Relaxed structures from a DFT study of Cu on Ga's site at the perfect screw dislocation in GaAs (F-43m)

They can include metastable forms and reference structures, such as a clean host or a free molecule. Learned potentials proposed many of the starting structures, and made any amorphous part.

The defect in the dipole's cell (As288CuGa287, charge +1, net moment 1 μB), relaxed in r2SCAN:
576
Lattice="21.2493 -19.6576 2.0034 20.655 19.6576 -2.0062 0 0 16.0337" pbc="T T T"
Ga 30.108 10.24 -0.983
As 27.776 9.476 -0.764
Ga 13.837 6.887 -0.669
As 13.841 9.342 -0.739
As 25.467 6.19 -0.563
Ga 16.153 10.179 -0.592
Ga 23.123 10.264 -0.57
As 16.149 12.635 -0.556
Ga 25.429 13.56 -0.598
As 18.511 6.126 -0.499
Ga 20.82 6.968 -0.484
As 20.81 9.423 -0.528
As 23.113 12.72 -0.509
Ga 18.459 13.477 -0.473
Ga 18.54 3.674 -0.352
As 18.433 15.931 -0.325
Ga 20.734 16.784 -0.298
Ga 16.429 0.382 -0.037
Ga 23.257 0.444 -0.033
Ga 40.722 0.403 0.026
As 20.658 19.233 -0.033
Ga 5.788 0.482 0.112
As 25.717 -3.648 0.415
Ga 14.123 -2.952 0.386
As 5.687 2.921 0.386
Ga 35.989 3.619 0.409
Ga 28.054 -2.853 0.531
As 33.668 2.761 0.569
Ga 8.003 3.693 0.624
As 11.854 -3.879 0.694
As 8.008 6.158 0.74
Ga 11.812 -6.293 0.769
As 30.397 -6.951 0.857
Ga 31.296 6.958 0.889
As 10.333 9.397 0.993
As 31.293 9.414 0.969
As 9.46 -6.964 1.113
Ga 10.328 6.935 1.071
Ga 32.696 -6.128 1.21
As 28.951 6.241 1.189
Ga 12.661 10.175 1.214
As 32.659 -3.63 1.317
As 12.727 2.784 1.336
Ga 28.926 3.815 1.295
Ga 26.614 10.284 1.286
As 15.017 6.09 1.38
As 17.323 9.38 1.429
As 24.295 9.458 1.418
As 26.615 12.744 1.358
Ga 14.973 13.455 1.431
Ga 7.04 -2.766 1.525
Ga 15.03 3.633 1.528
As 21.99 6.159 1.528
Ga 17.33 6.924 1.481
Ga 24.3 7.003 1.452
Ga 19.635 10.219 1.476
As 19.623 12.674 1.525
Ga 21.932 13.516 1.519
As 4.739 -3.639 1.581
Ga 35.004 -2.915 1.585
As 26.65 2.917 1.596
As 10.713 -0.568 1.663
As 19.712 2.853 1.688
Ga 22.013 3.705 1.674
As 21.897 15.968 1.677
As 34.839 -0.473 1.923
Ga 12.946 0.369 1.924
As 17.506 -0.451 2.032
As 24.408 -0.39 2.016
Ga 2.281 0.439 2.001
Ga 19.798 0.407 1.982
Ga 37.185 0.377 2.01
Ga 26.7 0.482 2.025
As 6.958 -0.332 2.095
As 20.005 -16.805 2.287
Ga 22.309 -15.953 2.305
As 22.204 -3.686 2.302
Ga 17.572 -2.902 2.282
As 22.282 -13.5 2.444
As 19.924 -6.984 2.447
As 15.271 -3.749 2.407
Ga 24.509 -2.838 2.355
As 37.157 2.818 2.375
Ga 4.533 3.729 2.408
Ga 17.63 -12.738 2.484
Ga 24.595 -12.665 2.52
As 17.621 -10.28 2.54
Ga 19.935 -9.441 2.493
Ga 15.281 -6.202 2.539
Ga 22.235 -6.143 2.456
As 15.312 -13.576 2.577
As 24.59 -10.208 2.554
As 26.906 -6.914 2.624
Ga 10.611 -2.913 2.613
Ga 26.904 -9.369 2.69
As 29.258 -3.638 2.674
As 9.176 3.011 2.726
Ga 32.469 3.653 2.717
Ga 12.968 -9.472 2.752
As 12.969 -7.024 2.77
Ga 29.236 -6.111 2.809
As 32.487 6.111 2.819
Ga 30.112 10.247 3.029
Ga 9.076 0.606 3.071
As 30.164 2.914 3.144
As 11.522 6.105 3.143
As 33.912 -7.027 3.201
Ga 8.288 -6.098 3.183
Ga 11.524 3.638 3.236
Ga 13.839 6.916 3.34
Ga 27.788 7.001 3.259
As 13.829 9.378 3.269
As 27.785 9.458 3.255
As 8.314 -3.629 3.36
Ga 31.541 -2.864 3.415
As 25.468 6.191 3.447
Ga 16.148 10.191 3.414
Ga 23.119 10.256 3.439
As 16.14 12.649 3.447
Ga 25.425 13.551 3.403
As 18.503 6.114 3.508
Ga 20.813 6.96 3.523
As 20.806 9.415 3.478
As 23.11 12.711 3.496
Ga 18.452 13.485 3.535
As 36.206 -3.746 3.566
Ga 3.543 -2.833 3.644
As 16.219 2.811 3.592
Ga 25.479 3.741 3.597
Ga 38.511 -2.903 3.693
As 23.181 2.888 3.698
Ga 18.528 3.659 3.657
As 18.421 15.941 3.681
Ga 20.724 16.792 3.713
Cu 29.809 0.765 3.782
As 38.443 -0.451 3.941
As 3.386 -0.394 3.987
As 20.966 -0.423 4.006
As 27.858 -0.415 4.046
Ga 16.266 0.373 3.976
Ga 23.246 0.439 3.981
Ga 40.74 0.404 3.994
As 20.635 19.241 3.985
As 13.939 -0.482 4.074
Ga 5.654 0.438 4.074
Ga 33.817 0.368 4.084
As 23.478 -16.771 4.285
Ga 18.819 -15.999 4.319
As 18.738 -3.724 4.3
Ga 21.037 -2.872 4.276
Ga 18.762 -6.178 4.445
As 25.662 -3.679 4.423
Ga 14.078 -2.926 4.393
As 5.709 2.906 4.395
Ga 35.974 3.638 4.441
As 18.796 -13.544 4.469
As 25.759 -13.477 4.531
Ga 21.109 -12.702 4.456
As 21.098 -10.246 4.501
Ga 23.412 -9.413 4.541
As 16.453 -7.017 4.529
As 23.396 -6.958 4.487
Ga 27.958 -2.829 4.524
As 31.577 -0.543 4.463
Ga 14.152 -12.752 4.629
Ga 16.46 -9.47 4.561
Ga 25.708 -6.129 4.585
As 33.666 2.79 4.623
Ga 28.074 -12.66 4.706
As 14.148 -10.303 4.705
As 28.073 -10.208 4.716
As 11.744 -3.662 4.679
Ga 7.997 3.829 4.685
Ga 11.758 -6.146 4.771
As 7.987 6.25 4.763
Ga 30.4 -9.434 4.948
As 30.408 -6.979 4.871
Ga 31.28 6.935 4.889
As 10.338 9.405 5.005
As 31.287 9.396 4.974
As 9.451 -6.947 5.13
Ga 10.333 6.948 5.078
Ga 32.759 -6.305 5.206
As 28.966 6.135 5.212
As 32.805 -3.889 5.292
Ga 28.986 3.656 5.251
Ga 12.665 10.173 5.258
Ga 26.604 10.287 5.285
As 12.721 2.733 5.374
As 15.011 6.073 5.384
As 17.32 9.377 5.431
As 24.29 9.453 5.426
As 26.599 12.739 5.367
Ga 7.06 -2.81 5.499
Ga 15.028 3.609 5.543
As 21.985 6.158 5.535
Ga 17.325 6.918 5.487
Ga 24.295 6.998 5.458
Ga 19.634 10.219 5.481
As 19.626 12.677 5.528
Ga 14.979 13.442 5.453
Ga 21.938 13.522 5.523
As 4.744 -3.654 5.581
Ga 35.069 -2.954 5.595
As 26.653 2.906 5.591
Ga 9.041 0.553 5.676
As 19.709 2.852 5.694
Ga 22.009 3.705 5.679
As 21.908 15.977 5.677
As 35.127 -0.502 5.928
Ga 26.658 0.46 5.932
As 17.503 -0.459 5.979
As 6.831 -0.39 6.025
As 24.377 -0.396 6.032
Ga 2.276 0.439 6.044
Ga 19.785 0.404 5.958
Ga 37.37 0.382 6.008
Ga 12.853 0.329 6.138
As 20.001 -16.808 6.288
Ga 22.306 -15.961 6.306
As 22.195 -3.691 6.321
Ga 17.56 -2.907 6.277
As 22.283 -13.507 6.449
As 15.262 -3.76 6.388
Ga 24.495 -2.838 6.369
As 37.19 2.815 6.375
Ga 4.53 3.727 6.388
Ga 17.628 -12.733 6.498
Ga 24.595 -12.668 6.529
Ga 19.933 -9.44 6.506
As 19.92 -6.985 6.462
Ga 15.276 -6.213 6.535
Ga 22.23 -6.146 6.47
As 15.313 -13.565 6.602
As 17.62 -10.277 6.555
As 24.584 -10.216 6.561
As 26.893 -6.945 6.625
As 29.221 -3.685 6.631
Ga 12.959 -9.481 6.726
Ga 26.903 -9.4 6.693
As 12.958 -7.027 6.717
As 9.17 2.866 6.659
Ga 29.215 -6.138 6.807
Ga 10.61 -3.015 6.826
Ga 32.426 3.636 6.758
As 32.458 6.101 6.835
As 31.684 -0.654 6.991
Ga 30.105 10.235 7.032
As 10.698 -0.59 7.086
As 11.507 6.097 7.147
Ga 8.267 -6.107 7.203
Ga 31.569 -3.071 7.202
Ga 11.479 3.636 7.211
Ga 27.775 7.011 7.22
As 27.777 9.46 7.245
As 33.915 -7.033 7.272
As 30.117 2.847 7.283
Ga 13.838 6.884 7.348
As 13.842 9.338 7.278
As 8.271 -3.651 7.399
As 25.466 6.181 7.449
Ga 16.154 10.176 7.424
Ga 23.121 10.266 7.445
Ga 25.427 13.563 7.414
As 18.509 6.126 7.516
Ga 20.818 6.969 7.53
As 20.807 9.424 7.487
As 16.152 12.633 7.459
As 23.111 12.722 7.506
Ga 18.46 13.477 7.544
As 36.218 -3.761 7.604
Ga 3.558 -2.823 7.644
As 16.241 2.818 7.609
Ga 25.488 3.727 7.595
Ga 38.516 -2.908 7.716
As 23.178 2.889 7.702
Ga 18.538 3.674 7.665
As 18.438 15.932 7.691
Ga 20.738 16.786 7.719
Ga 33.824 0.318 7.874
As 38.455 -0.459 8.004
As 3.483 -0.38 8
As 20.917 -0.42 8.016
As 27.773 -0.402 8.003
Ga 16.431 0.382 7.98
Ga 23.202 0.442 7.984
Ga 40.736 0.405 8.031
As 20.66 19.235 7.982
As 14.19 -0.503 8.062
Ga 5.788 0.482 8.128
As 23.472 -16.768 8.295
Ga 18.835 -15.986 8.328
As 18.716 -3.721 8.309
Ga 21.016 -2.87 8.284
Ga 29.99 0.543 8.297
As 25.693 -3.666 8.425
Ga 14.123 -2.953 8.403
As 5.687 2.921 8.402
Ga 35.979 3.612 8.434
As 18.807 -13.536 8.476
As 25.762 -13.476 8.542
Ga 21.118 -12.696 8.462
As 21.105 -10.243 8.508
As 16.436 -7.014 8.54
As 23.406 -6.952 8.495
Ga 18.747 -6.177 8.455
Ga 28.005 -2.82 8.516
Ga 14.127 -12.746 8.644
Ga 16.444 -9.471 8.572
Ga 23.418 -9.407 8.55
Ga 25.719 -6.12 8.587
As 33.672 2.734 8.597
Ga 8.003 3.691 8.641
As 14.123 -10.283 8.715
As 28.074 -10.191 8.742
As 11.854 -3.881 8.71
Ga 28.07 -12.639 8.75
Ga 11.811 -6.296 8.786
As 8.008 6.157 8.757
As 30.405 -6.963 8.876
Ga 31.286 6.961 8.899
Ga 30.408 -9.426 8.962
As 10.335 9.391 9.013
As 31.291 9.417 8.986
As 9.459 -6.968 9.129
Ga 10.329 6.931 9.089
Ga 32.72 -6.185 9.232
As 28.942 6.251 9.205
Ga 12.667 10.158 9.24
As 32.717 -3.708 9.325
Ga 28.954 3.827 9.256
Ga 26.612 10.29 9.287
As 12.728 2.784 9.354
As 15.017 6.091 9.399
As 17.322 9.38 9.447
As 24.295 9.459 9.431
As 26.614 12.748 9.369
Ga 7.039 -2.766 9.541
Ga 15.031 3.633 9.546
As 21.989 6.161 9.543
Ga 17.331 6.924 9.498
Ga 24.299 7.004 9.457
Ga 19.634 10.22 9.493
As 19.622 12.675 9.544
Ga 14.982 13.441 9.453
Ga 21.932 13.517 9.537
As 4.737 -3.636 9.596
Ga 35.043 -2.939 9.603
As 26.667 2.907 9.593
As 10.714 -0.567 9.679
As 19.711 2.854 9.706
Ga 22.011 3.707 9.685
As 21.896 15.97 9.696
As 34.934 -0.489 9.91
Ga 12.948 0.369 9.941
As 24.348 -0.395 10.026
Ga 2.283 0.44 10.017
Ga 19.788 0.408 10.009
Ga 26.617 0.443 9.951
Ga 37.249 0.377 10.013
As 17.5 -0.451 10.055
As 6.956 -0.332 10.111
As 20.009 -16.804 10.298
Ga 22.312 -15.951 10.319
As 22.194 -3.692 10.318
Ga 17.569 -2.903 10.303
As 15.269 -3.749 10.425
Ga 24.493 -2.838 10.36
As 37.181 2.818 10.384
Ga 4.534 3.73 10.423
As 22.284 -13.498 10.459
Ga 17.626 -12.741 10.502
Ga 24.596 -12.663 10.537
Ga 19.932 -9.443 10.511
As 19.92 -6.987 10.465
Ga 22.229 -6.146 10.472
As 15.31 -13.582 10.596
As 17.618 -10.283 10.557
As 24.591 -10.205 10.57
As 26.908 -6.911 10.635
Ga 15.279 -6.203 10.557
As 29.265 -3.636 10.649
Ga 10.612 -2.912 10.629
Ga 26.905 -9.367 10.706
As 9.175 3.011 10.744
Ga 32.482 3.654 10.718
Ga 12.966 -9.472 10.768
As 12.968 -7.024 10.787
Ga 29.238 -6.109 10.818
As 32.481 6.115 10.83
Ga 30.033 0.615 10.884
Ga 30.112 10.258 11.041
Ga 9.075 0.606 11.087
As 33.923 -7.049 11.233
Ga 8.288 -6.096 11.197
As 30.133 3.023 11.221
As 11.522 6.104 11.162
Ga 27.769 7.041 11.246
Ga 11.524 3.637 11.254
As 13.831 9.375 11.297
As 27.779 9.487 11.264
As 8.314 -3.627 11.375
Ga 31.574 -2.954 11.363
Ga 13.84 6.913 11.363
Ga 16.15 10.188 11.435
Ga 25.425 13.551 11.417
As 18.504 6.116 11.526
As 25.466 6.198 11.456
Ga 20.814 6.961 11.538
As 20.807 9.416 11.495
Ga 23.12 10.256 11.453
As 16.141 12.645 11.473
As 23.111 12.711 11.513
As 36.222 -3.76 11.593
As 16.22 2.812 11.611
Ga 25.481 3.745 11.568
Ga 18.452 13.484 11.557
Ga 38.523 -2.907 11.715
Ga 3.542 -2.832 11.662
As 23.184 2.894 11.71
Ga 18.53 3.66 11.675
As 18.42 15.94 11.708
Ga 20.723 16.792 11.735
As 27.937 -0.325 11.94
As 38.462 -0.454 11.965
As 3.383 -0.393 12.006
As 20.966 -0.42 12.034
Ga 16.266 0.374 11.999
Ga 23.241 0.448 12.002
Ga 33.955 0.375 12.037
Ga 40.754 0.404 12.017
As 20.632 19.241 12.014
As 13.939 -0.48 12.094
Ga 5.651 0.439 12.092
As 31.725 -0.581 12.219
As 23.48 -16.769 12.3
Ga 18.835 -15.993 12.334
As 18.741 -3.723 12.32
Ga 21.041 -2.87 12.296
As 25.694 -3.641 12.423
Ga 14.079 -2.924 12.411
As 5.708 2.907 12.412
Ga 36.013 3.647 12.449
As 18.805 -13.538 12.484
As 25.761 -13.474 12.548
Ga 21.117 -12.694 12.472
As 21.106 -10.237 12.517
As 16.455 -7.016 12.547
As 23.411 -6.94 12.501
Ga 18.763 -6.177 12.463
Ga 27.992 -2.768 12.482
Ga 14.152 -12.753 12.644
Ga 16.46 -9.47 12.578
Ga 23.42 -9.399 12.557
Ga 25.727 -6.103 12.594
As 33.709 2.791 12.6
Ga 28.074 -12.658 12.722
As 14.148 -10.303 12.722
As 28.074 -10.206 12.732
As 11.745 -3.657 12.696
Ga 7.996 3.831 12.701
Ga 11.76 -6.141 12.786
As 7.987 6.252 12.78
As 30.409 -6.976 12.883
Ga 31.294 6.962 12.894
Ga 30.401 -9.432 12.964
As 10.336 9.409 13.021
As 31.292 9.417 12.988
As 9.451 -6.939 13.146
Ga 10.332 6.95 13.095
Ga 32.76 -6.31 13.226
Ga 28.922 3.799 13.247
As 28.954 6.234 13.213
As 32.801 -3.89 13.304
Ga 12.661 10.184 13.28
Ga 26.602 10.295 13.304
As 12.721 2.734 13.392
As 15.013 6.072 13.404
As 24.291 9.454 13.443
As 26.599 12.745 13.385
Ga 7.06 -2.809 13.515
Ga 17.326 6.917 13.506
Ga 24.296 6.999 13.472
As 17.322 9.376 13.451
Ga 19.636 10.218 13.499
As 19.628 12.675 13.548
Ga 14.974 13.447 13.475
Ga 21.94 13.52 13.542
As 4.745 -3.654 13.597
Ga 35.072 -2.963 13.611
As 26.644 2.944 13.597
Ga 15.028 3.608 13.562
As 21.987 6.161 13.552
Ga 9.04 0.554 13.692
As 19.713 2.854 13.712
Ga 22.014 3.709 13.692
As 21.909 15.976 13.696
As 35.143 -0.505 13.944
Ga 26.721 0.504 13.891
As 17.509 -0.456 14.002
As 6.83 -0.389 14.042
As 24.44 -0.381 14.03
Ga 19.793 0.406 13.985
Ga 37.389 0.381 14.034
Ga 2.274 0.439 14.066
Ga 12.85 0.33 14.156
As 20.01 -16.806 14.305
Ga 22.312 -15.958 14.323
As 22.219 -3.677 14.336
Ga 17.565 -2.904 14.295
As 15.265 -3.755 14.405
Ga 24.527 -2.829 14.381
As 37.203 2.816 14.39
Ga 4.53 3.728 14.406
As 22.287 -13.503 14.466
Ga 17.639 -12.725 14.513
Ga 24.598 -12.664 14.546
Ga 19.941 -9.432 14.522
As 19.932 -6.975 14.478
Ga 22.244 -6.135 14.485
As 15.325 -13.557 14.614
As 17.628 -10.269 14.57
As 24.588 -10.209 14.577
As 26.897 -6.933 14.638
Ga 15.28 -6.208 14.551
As 29.209 -3.667 14.623
Ga 12.966 -9.47 14.74
Ga 26.906 -9.392 14.708
As 12.962 -7.018 14.733
As 9.169 2.867 14.675
Ga 32.514 3.668 14.709
Ga 29.217 -6.13 14.816
Ga 10.61 -3.013 14.843
As 31.704 -0.611 14.757
As 32.47 6.125 14.839
As 10.696 -0.589 15.104
Ga 8.268 -6.104 15.22
Ga 31.533 -3.038 15.179
As 30.13 3.05 15.23
Ga 11.478 3.637 15.228
As 11.507 6.099 15.163
As 33.904 -7.018 15.301
Ga 27.769 7.033 15.255
As 8.271 -3.648 15.416
Ga 29.804 0.697 15.417
As 36.201 -3.756 15.632
As 16.243 2.817 15.625
Ga 25.48 3.738 15.615
Ga 38.503 -2.906 15.74
Ga 3.559 -2.825 15.663
As 23.18 2.89 15.72
Ga 33.827 0.37 15.864
As 38.436 -0.459 16.044
As 3.484 -0.382 16.019
As 20.956 -0.414 16.031
As 14.188 -0.503 16.079
As 27.799 -0.399 16.057
As 23.472 -16.768 16.314
Ga 18.846 -15.983 16.345
As 18.729 -3.714 16.324
Ga 21.032 -2.865 16.299
As 18.813 -13.532 16.492
Ga 21.123 -12.692 16.479
As 21.111 -10.237 16.525
As 23.416 -6.942 16.512
Ga 18.756 -6.171 16.47
As 25.763 -13.474 16.559
Ga 16.452 -9.464 16.587
Ga 23.424 -9.4 16.568
As 16.443 -7.007 16.556
Ga 25.732 -6.11 16.607
Ga 14.144 -12.731 16.654
As 14.13 -10.272 16.729
Ga 28.07 -12.636 16.767
As 28.074 -10.186 16.758
Ga 30.407 -9.418 16.977
